Within DFT (PBEsol), Sc2AlN3 in P-3m1 is found to have a minimum optical phonon frequency ω_min at the Γ point (imaginary modes negative) of 185.7 cm-1, an average lattice thermal conductivity at 300 K of 23.07 W m⁻¹ K⁻¹, a phonon thermal conductivity κph in the plane normal to c at 300 K of 23.39 W m⁻¹ K⁻¹ and an orientation-averaged phonon thermal conductivity at 300 K for isotopically pure material of 23.07 W m⁻¹ K⁻¹. Within DFT (PBEsol), RuAl in P63/mmc (remark: without LO-TO splitting) is found to have a highest-frequency Γ mode without LO–TO splitting of 371 cm-1.